First-principles data

GGA-PBEsol run on HfSiO4 [No. 30], fixed SiGeO4 cell finished: computed band gap = 4.73 eV; vs experiment: unstrained HfSiO4 (amorphous): band gap 6.0 eV